First-principles data

crystal	case	method	remark	formal-charge ionic polarization [μC/cm²]
perovskite SrTiO3 with 1 Ba for Sr in 4 formula units	(001) film at 0% biaxial strain, space group Pm, pseudocubic axes a ≤ b	r2SCAN+rVV10	not checked against measurements; for one orientation of the dopants; the cell is polar, so this may be a frozen ferroelectric's response; omits the quantum motion that keeps real SrTiO3 non-polar; includes local shifts around the defects	14.0
rutile-type TiO2 with 1 substitutional Al on the Ti sublattice and 1 interstitial H per 8-formula-unit cell	lowest-energy config. found, (110) film strained to match SnO2, s.g. P1, ideal rutile axes a ≤ b	PBEsol	not checked against measurements; the cell is polar, so this may be a frozen ferroelectric's response; undoped rutile TiO2 comes out much too soft; includes local shifts around the defects	19.5
SrTiO3 perovskite (1 Ti_Sr + 1 Sr vacancy per 8 f.u.)	stress-free P1 cell, most stable ordering found, pseudocubic frame with a ≤ b ≤ c	PBEsol	not checked against measurements; functionals give different space groups; the cell is polar, so this may be a frozen ferroelectric's response; omits the quantum motion that keeps real SrTiO3 non-polar; includes local shifts around the defects	48.1
TiO2:Zn (rutile, 1 Zn_Ti + 1 V_O in 16 f.u.)	most stable ordering identified (Cm), optimized at zero stress, undistorted rutile axes labeled so that a ≤ b	LDA	not checked against measurements; the cell is polar, so this may be a frozen ferroelectric's response; undoped rutile TiO2 comes out much too soft; includes local shifts around the defects	8.3
perovskite-phase SrTiO3 with Hf occupying 1 of the Ti sites in 4 formula units	P1 phase, (110) film, biaxial strain of -2%, a ≤ b in pseudocubic notation	PBEsol	not checked against measurements; for one orientation of the dopants; the cell is polar, so this may be a frozen ferroelectric's response; omits the quantum motion that keeps real SrTiO3 non-polar; includes local shifts around the defects	9.3
rutile TiO2 with 1 Sc for Ti and 1 interstitial Li in 8 formula units	lowest arrangement found, stress-free, space group P1, the ideal rutile cell's axes a ≤ b	r2SCAN+rVV10	not checked against measurements; functionals disagree on whether it's polar; the cell is polar, so this may be a frozen ferroelectric's response; undoped rutile TiO2 comes out much too soft; includes local shifts around the defects	4.0
Sr4Ti3O10 in the Ruddlesden-Popper structure	(001) film clamped to the lattice of SrMoO3, space group Aea2, the ideal Ruddlesden-Popper cell's axes a ≤ b	r2SCAN+rVV10	not checked against measurements; the cell is polar, so this may be a frozen ferroelectric's response; its symmetry isn't settled	14.3
perovskite-phase SrTiO3 with Ca occupying 4 of the Sr sites in 8 formula units	single quasirandom Pm structure, (001) thin film at a biaxial misfit strain of +1%, pseudocubic lattice parameters a ≤ b	LDA	not checked against measurements; the perovskite cell's tilts and polarity may come from its cation order; for one orientation of the dopants; the cell is polar, so this may be a frozen ferroelectric's response; omits the quantum motion that keeps real SrTiO3 non-polar; includes local shifts around the defects	29.3